{"formula": "Fe6PdPt", "sg": "P4/mmm", "xc": "EAM (force field)", "energy of mixing from Fe3Pt and Fe3Pd in the Pm-3m structure [meV/atom]": 10.45}